Computed values

- MoPdPb2O6 (space group P21/m, No. 11): r²SCAN+rVV10 bulk modulus B0 39 GPa
- LiSb(PO4)2 (space group C2/m), (001) surface, another cut: DFT-r2SCAN (remark: may be polar) γ_surf 1.01 J/m^2